At the PBEsol on HSE06 geometries level, N on O's site next to Zr on Al's site in α-Al2O3 (space group R-3c) (charge +1, spin 1/2, about C1 symmetry, nucleus: Zr with 5 O at 1.97 to 2.17 Å and 1 N at 2.18 Å, part of the defect, 2.18 Å from the atom with the most spin) (remark: the isotropic part is numerically unsure by about 3 MHz; the isotropic part lacks core polarization) shows a ⁹¹Zr Fermi contact term A_iso of -36.7 MHz.
According to PBE0-D3(BJ)/SMD//B3LYP-D4 with no outer waters, the aqueous conversion of [Ce(C7H4O3)(H2O)6]⁺ (square antiprismatic, doublet, ligand bound by 1 carboxyl O and 1 phenolic O) to [Ce(C7H4O3)(H2O)5]⁺ (capped trigonal prismatic, doublet, ligand bound by 1 carboxyl O and 1 phenolic O) (balanced by liquid water; ligand, in any protonation state: salicylate) (remark: not checked against measurements) has a standard Gibbs free energy change at 25 °C of -5.4 kJ/mol.
At the ωB97M-V/C-PCM//B3LYP-D4 level, OH⁻ attack on a SiH2(GeH3)-GeH3 cluster representing SiGe with Si–Ge bond rupture in aqueous medium (no further explicit waters, etchant at 1 mol/L, an alternative to the lowest path found, direct path with no adduct) (remark: this method missed its lab check; with so few waters the barrier may be far off; ωB97M-V's barriers for Ge and SiGe are far above those from measured etch rates) shows an overall free-energy barrier ΔG‡ (25 °C, largest climb from the reactants or any earlier minimum) of 28.0 kJ/mol.
According to r2SCAN+rVV10//rev-vdW-DF2, SiBr3N(CH3)2* decomposition to N(CH3)2* and SiBr3* over the Si-terminated (210) facet of HfSi (lattice parameters ordered b < c < a) (remark: the same calculation in rev-vdW-DF2 missed its lab check; the path may rise further; a lower path, on which other bonds change too, may exist; only an estimate, as no saddle converged) has a forward activation barrier from the adsorbed reactant of 0.47 eV and a transition-state energy referenced to the vapour-phase reactant of -0.68 eV.
According to HSE06 hybrid DFT, a vacancy of Ga next to interstitial H in zinc-blende GaAs (space group F-43m) (in its lowest form at each charge) (remark: the spin is unsure) has a formation energy relative to the unstrained crystal at -1.5% hydrostatic volume strain, defect charge 0 of -42 meV, a formation energy relative to the unstrained crystal at +1.5% hydrostatic volume strain, defect charge 0 of 25 meV, a strain-induced change in formation energy of the defect in charge state 0, most favourable orientation, (001) biaxial strain of -2% of -127 meV, a strain-induced change in formation energy of the defect in charge state 0, most favourable orientation, (001) biaxial strain of +2% of -21 meV, a ΔE_form (-1% strain, uniaxial stress ∥ [110], q = 0, most stable orientation) of -39 meV and a ΔE_form (+1% strain, uniaxial stress ∥ [110], q = 0, most stable orientation) of -11 meV.
At the r2SCAN+rVV10 level, the reaction H(surface) + HCl(g) → Cl(surface) + H2(g) on Ge(100) 2×1 with both atoms of every dimer bearing one H, and Cl in place of 3.1 H per nm² (1.28 nm² surface cell) (remark: this method missed its lab check on metals) shows an avg. reaction energy, zero to current coverage of -0.68 eV and an avg. reaction energy, initial coverage 1.6 nm⁻², final coverage as stated of -0.66 eV.
According to ωB97M-V//ωB97X-D3(BJ), the gas-phase dissociative ionization e⁻ + PdCl2(cod) → PdCl(cod)⁺ + Cl + 2 e⁻ (cod: 1,5-cyclooctadiene) (remark: not checked against measurements) has a thermodynamic threshold (T = 0 K) of 9.98 eV.
According to HSE06//r2SCAN+rVV10, α-quartz SiO2(0001) with 9.7 nm⁻² geminal silanols, after Cl substitution of 6.3 nm⁻² OH (1.44 nm² surface cell) (remark: a rebuilt layer, which a real surface needn't reach) has a modification-induced vacuum level shift, measured against the potential deep inside the slab of 0.34 eV.
According to RPBE ΔSCF on r2SCAN+rVV10 geometries, a C atom (in CH3; bonded to 3 H, and to Cu of the surface) of the adsorbed product of the step AlMe* → Al* + Me* (earlier: AlMe3 monomer dissociates at its bond to Me, then the fragment gives Me to the face) on bare Cu(111) surface (at a coverage of 1.14/nm²) (remark: not checked against measurements; the product may have lower forms) has a ΔBE(C 1s) vs. C bonded to 3 H and Al in AlMe3(g) (adsorbate-free surface work function added) of -2.16 eV.
According to HSE06 hybrid DFT, S on O's site next to a vacancy of O in monoclinic HfO2 (space group P21/c) (charge +1, spin 1/2, on the O site with 3 Hf at a mean 2.08 Å and the O site with 3 Hf at a mean 2.08 Å, about C1 symmetry, nucleus: Hf with 5 O at 2.07 to 2.16 Å and 1 S at 2.37 Å, 3.56 Å from the atom with the most spin) (remark: hardly checked against measurements for such a metal; the orbital term is left out, and may be large; the isotropic part lacks core polarization) has an isotropic hyperfine coupling constant of ¹⁷⁷Hf of 8.10 MHz and a dipolar ¹⁷⁷Hf hyperfine coupling constant T (A∥ = a_iso + 2T) of 4.92 MHz.
According to PBEsol on r2SCAN geometries, Bi diffusing by the vacancy mechanism in Ti2N (space group P42/mnm) (Ti-site species + V_Ti pair, chemical-potential range cut off by elemental precipitation or spontaneous vacancies, stability against other compounds not imposed) (remark: the same calculation in r2SCAN missed its lab check; diffusion in real samples may be far faster) has a diffusion activation energy at the equilibrium vacancy concentration under Ti-rich conditions of 4.34 eV and a diffusion activation energy at the equilibrium vacancy concentration under N-rich conditions of 2.14 eV.
At the r2SCAN ΔSCF on HSE06 geometries level, an N atom (bonded to 1 Si at 1.69 Å and 3 Ga at 1.98 to 2.04 Å; bonded to the added Si; 1.5 Å into the GaN from the interface at the Ga face (0001) of GaN) at a Ga dangling bond (backed by three N) with Si in place of the Ga (charge +2; 1.3 Å into the GaN from the interface at the Ga face (0001) of GaN) in a stack of GaN/SiO2 heterostructure formed on the polar surfaces of GaN (remark: atoms' shifts narrowly missed their lab check; one small model of the interface) shows a ΔBE(N 1s) vs. the interior average of defect-free GaN of 1.44 eV.